DFT results

cubic AsGa, interstitial nitrogen (N_i), charge +1, atom: As with 1 N at 1.90 Å and 3 Ga at 2.45 to 2.64 Å, 1.9 Å from the defect; r2SCAN ΔSCF (remark: such values missed their lab check; one k-point can split like atoms by about 0.3 eV); As 3d core-level binding energy shift from the defect-free crystal: 1.01 eV; initial-state component of the arsenic 3d XPS chemical shift, referenced to the defect-free host: 1.02 eV; final-state relaxation contribution to the As 3d BE shift from the perfect-lattice value: -0.01 eV